Crystal & Space group & System & Method & Computed electronic band gap [eV] \\
\hline
Hf$_2$Ti$_2$VSi$_3$ & #6 & - & PBEsol & 0.0 \\
PbTiO$_3$ & #160 & - & HSE06 & 3.6 \\
AlB5N6 & Amm2 & at 2 GPa & r²SCAN+rVV10 & 2.6 \\
In$_2$AlP$_2$As & #8 & -1% uniaxial strain along [010] & r²SCAN & 1.4 \\
Zn$_2$SSe & #156 & -1% uniaxial strain along [11-20] & HSE06@PBE & 2.4 \\
MnCl$_2$ & - & 2D sheet, on the lattice of CoCl2 & HSE06 & 3.8 \\
ScCu$_3$In$_2$O$_6$ & #12 & +1.5% uniaxial strain along [010], other dimensions held & PBEsol+U & 1.0 \\
Ga$_2$AsBi & #115 & - & r²SCAN+D3(BJ) & 0.0 \\
Zr$_2$Si$_3$C$_5$ & #160 & - & SCAN & 1.2 \\
Ge3Sn3N8 & P-6 & - & HSE06@PBE & 1.7 \\
In$_2$AlAs$_3$ & #9 & +1% biaxial strain in the (010) plane & TASK & 1.4 \\
W$_3$MoSe$_6$Te$_2$ & #156 & +0.75% biaxial strain in the (0001) plane & HSE06@PBE & 1.0 \\